formula & symmetry & system & theory & remark & isotropic component of the ¹⁷⁷Hf hyperfine tensor [MHz] & axial hyperfine constant b of hafnium-177 with A∥ = a + 2b [MHz] \\
\hline
monoclinic HfO2 & P21/c & N on O's site next to interstitial H, charge +1, spin 1/2, on the O site with 3 Hf at a mean 2.08 Å, about C1 symmetry, nucleus: Hf with 6 O at 2.03 to 2.21 Å and 1 N at 2.50 Å, 2.5 Å from the atom with the most spin & PBEsol on HSE06 geometries & this charge is never the stable one; the isotropic part lacks core polarization & 3.74 & 5.47 \\